Calculated properties

crystal	symmetry	case	method	remark	result
ordered In0.2Ga0.8Sb	I-4	substitutional Hg impurity at the Ga site, site fraction 1/12	r2SCAN	-	calculated gap between filled and empty levels 0.000 eV
Cu3As2O8	P-1	substitutional Bi impurity at the As site, site fraction 1/4	B3LYP	not the ground state	calculated gap between filled and empty levels 2.569 eV; net spin moment of the cell 6 μB; largest spin moment on one atom 0.758 μB
layered LiNbO2	-	substitutional Pb impurity at the Nb site, site fraction 1/8	HSE06	-	calculated gap between filled and empty levels 0.000 eV; net spin moment of the cell 1 μB; largest spin moment on one atom 0.121 μB
W2CrSe4Te2	P3m1	-	r2SCAN+rVV10	not the ground state; doubtful: the cells may be in different spin or electronic states, so their differences needn't come from the stated change	calculated gap between filled and empty levels 0.727 eV